Simulation summary

## gaseous NbCl5(PH3)⁻, doublet, anion of: pentachloro(phosphine)niobium
ωB97X-D3(BJ) results
largest angle subtended at Nb by Cl and P: 172 °